[r2SCAN + SOC] SrO (P63/mmc): valence spin splitting = 0.00 meV, valence spin splitting coefficient α = 0.00 eV Å, conduction spin splitting = 0.00 meV, conduction spin splitting coefficient α = 0.00 eV Å
[r2SCAN + SOC] InLi3Br6 (C2/c): valence spin splitting = 0.00 meV, valence spin splitting coefficient α = 0.00 eV Å, conduction spin splitting = 0.00 meV, conduction spin splitting coefficient α = 0.00 eV Å
[r2SCAN + SOC] K4HBrCl2 (P2/m): valence spin splitting = 0.00 meV, valence spin splitting coefficient α = 0.00 eV Å, conduction spin splitting = 0.00 meV, conduction spin splitting coefficient α = 0.00 eV Å
[r2SCAN + SOC] Ba7AgGa5Se15 (P31c): valence spin splitting = 0.00 meV, conduction spin splitting = 0.00 meV, conduction spin splitting coefficient α = 0.06 eV Å
[r2SCAN + SOC] CaCd2O3 (P-3m1): valence spin splitting = 0.00 meV, valence spin splitting coefficient α = 0.00 eV Å, conduction spin splitting = 0.00 meV, conduction spin splitting coefficient α = 0.00 eV Å
[r2SCAN + SOC] C12H11N5O2S (Pc): valence spin splitting = 0.00 meV, conduction spin splitting = 0.00 meV
[r2SCAN + SOC] Chevrel-phase Mo3MgSe4 (P-1): valence spin splitting = 0.00 meV, valence spin splitting coefficient α = 0.00 eV Å, conduction spin splitting = 0.00 meV, conduction spin splitting coefficient α = 0.00 eV Å
[r2SCAN + SOC] braggite (Pt3PdS4): valence spin splitting = 0.00 meV, valence spin splitting coefficient α = 0.00 eV Å, conduction spin splitting = 0.00 meV, conduction spin splitting coefficient α = 0.00 eV Å
[r2SCAN + SOC] SnInSrH (P3m1): valence spin splitting = 0.00 meV, conduction spin splitting = 15 meV
[r2SCAN + SOC] ScCuRb2Cl6 (Fm-3m): valence spin splitting = 0.00 meV, valence spin splitting coefficient α = 0.00 eV Å, conduction split off energy = 0.026 eV, conduction spin splitting = 0.00 meV, conduction spin splitting coefficient α = 0.00 eV Å
[r2SCAN + SOC] Ca2BiH (P4/nmm): valence spin splitting = 0.00 meV, valence spin splitting coefficient α = 0.00 eV Å, conduction spin splitting = 0.00 meV, conduction spin splitting coefficient α = 0.00 eV Å
[r2SCAN + SOC] C8H7CuO2S (Pc): valence spin splitting = 0.00 meV, conduction spin splitting = 0.00 meV
[r2SCAN + SOC] C10H4F4O2 (P-1): valence spin splitting = 0.00 meV, valence spin splitting coefficient α = 0.00 eV Å, conduction spin splitting = 0.00 meV, conduction spin splitting coefficient α = 0.00 eV Å
[r2SCAN + SOC] BiScGeO5 (C2/c): valence spin splitting = 0.00 meV, valence spin splitting coefficient α = 0.00 eV Å, conduction spin splitting = 0.00 meV, conduction spin splitting coefficient α = 0.00 eV Å
[r2SCAN + SOC] Rb2Tl3NpS6 (C2/m): valence spin splitting = 0.00 meV, valence spin splitting coefficient α = 0.00 eV Å, conduction spin splitting = 0.00 meV, conduction spin splitting coefficient α = 0.00 eV Å
[r2SCAN + SOC] AcLi3P2 (P-3m1): valence spin splitting = 0.00 meV, valence spin splitting coefficient α = 0.00 eV Å, conduction spin splitting = 0.00 meV, conduction spin splitting coefficient α = 0.00 eV Å
[r2SCAN + SOC] C17H17N3O2S (P21): valence spin splitting = 0.00 meV, conduction spin splitting = 0.00 meV
[r2SCAN + SOC] C12H11NO2 (P-1): valence spin splitting = 0.00 meV, valence spin splitting coefficient α = 0.00 eV Å, conduction spin splitting = 0.00 meV, conduction spin splitting coefficient α = 0.00 eV Å
[r2SCAN + SOC] C13H13F3O3S (Cc): valence spin splitting = 0.00 meV, conduction spin splitting = 0.00 meV
[r2SCAN + SOC] SnCdSbP (Cc): valence spin splitting = 32 meV, valence spin splitting coefficient α = 2.1 eV Å, conduction spin splitting = 32 meV, conduction spin splitting coefficient α = 2.3 eV Å
[r2SCAN + SOC] CsKHgS2 (Cmme): valence spin splitting = 0.00 meV, valence spin splitting coefficient α = 0.00 eV Å, conduction spin splitting = 0.00 meV, conduction spin splitting coefficient α = 0.00 eV Å
[r2SCAN + SOC] NaTi2(PO4)3 (R-3c): valence spin splitting = 0.00 meV, valence spin splitting coefficient α = 0.00 eV Å, conduction spin splitting = 0.00 meV, conduction spin splitting coefficient α = 0.00 eV Å
[r2SCAN + SOC] RbGaH2 (Pnma): valence spin splitting = 0.00 meV, valence spin splitting coefficient α = 0.00 eV Å, conduction spin splitting = 0.00 meV, conduction spin splitting coefficient α = 0.00 eV Å
[r2SCAN + SOC] NH2TeF5 (P21): valence spin splitting = 0.00 meV, conduction spin splitting = 0.00 meV
[r2SCAN + SOC] RbLuO2 (R-3m): valence spin splitting = 0.00 meV, valence spin splitting coefficient α = 0.00 eV Å, conduction spin splitting = 0.00 meV, conduction spin splitting coefficient α = 0.00 eV Å
[r2SCAN + SOC] C5H3ClCuNS (P21/c): valence spin splitting = 0.00 meV, valence spin splitting coefficient α = 0.00 eV Å, conduction spin splitting = 0.00 meV, conduction spin splitting coefficient α = 0.00 eV Å
[r2SCAN + SOC] InLaTe2 (R3m): valence spin splitting = 0.00 meV, valence spin splitting coefficient α = 0.16 eV Å, conduction spin splitting = 0.00 meV, conduction spin splitting coefficient α = 0.11 eV Å
[r2SCAN + SOC] HfSc2K2Se6 (C2/m): valence spin splitting = 0.00 meV, valence spin splitting coefficient α = 0.00 eV Å, conduction spin splitting = 0.00 meV, conduction spin splitting coefficient α = 0.00 eV Å
[r2SCAN + SOC] Rb3FrS2 (P-4m2): valence spin splitting = 15 meV, valence spin splitting coefficient α = 0.16 eV Å, conduction spin splitting = 0.00 meV
[r2SCAN + SOC] Cs2Pb2Te2Se (C2/m): valence spin splitting = 0.00 meV, valence spin splitting coefficient α = 0.00 eV Å, conduction spin splitting = 0.00 meV, conduction spin splitting coefficient α = 0.00 eV Å
[r2SCAN + SOC] C18H10FeN6Pd (Pnnm): valence spin splitting = 0.00 meV, valence spin splitting coefficient α = 0.00 eV Å, conduction spin splitting = 0.00 meV, conduction spin splitting coefficient α = 0.00 eV Å
[r2SCAN + SOC] SnTlBrF2 (P21/m): valence spin splitting = 0.00 meV, valence spin splitting coefficient α = 0.00 eV Å, conduction spin splitting = 0.00 meV, conduction spin splitting coefficient α = 0.00 eV Å